{"formula": "ScGaCO", "sg": "R-3m", "xc": "DFT-PBEsol", "bulk modulus K [GPa]": 176}